Simulation summary

With PBEsol, we obtain for Pt₅Mg (Cmmm) (compare: elements) a V_0 (PBEsol) of 14.97 Å³/atom and an energy of formation ΔE_f (GGA-PBEsol) of -0.396 eV atom⁻¹.
With PBEsol, we obtain for AgCu₇ (Fm3̄m) (compare: elements) a V_0 (PBEsol) of 12.06 Å³/atom and an energy of formation ΔE_f (GGA-PBEsol) of 0.061 eV atom⁻¹.